crystal & space group & theory & remark & energy of mixing from Nb2N and Ta2N in the P-31m structure [meV/atom] \\
\hline
TaNbN & P1 & PBE & doubtful: it includes the strain energy of another functional's geometry & -6.077 \\